Simulation summary

Ca2Rh4Ge3Sb (P-4m2) | r²SCAN | states at the Fermi level 0.46 per eV per atom
ordered CdTe0.5Se0.5 (P-4m2, no. 115) | r²SCAN+rVV10 shifted to the HSE06 gap | refractive index at 589 nm (across c) 2.79 | refractive index at 589 nm (along c) 2.84
Tm6ReO12 (R-3) | r²SCAN | hole mass (in the ab plane) 19 m_e | hole mass (along c) 4.7 m_e
CeGdSbI2 (P3m1) | r²SCAN+rVV10 | net magnetic moment 0.00 μB per atom
Ba2ScNpO6 (Fm-3m, no. 225) | r²SCAN | calculated least direct gap 1.00 eV | calculated band gap with spin-orbit coupling 0.84 eV
CmCr2B6 (Immm, no. 71) | r²SCAN | site moments (Cm) 6.52 μB | site moments (Cr) -0.43 μB
cesium fluoborate (CsBF4) (Pnma, no. 62) | r²SCAN | electron mass (along b) 0.53 m_e | electron mass (along c) 0.56 m_e | electron mass (along a) 0.58 m_e
Lu2Pd2In (P4/mbm, no. 127) | r²SCAN | elastic constant (C11) 145 GPa | elastic constant (C12) 81.4 GPa | elastic constant (C13) 82.2 GPa | elastic constant (C33) 126 GPa | elastic constant (C44) 47.2 GPa | elastic constant (C66) 42.0 GPa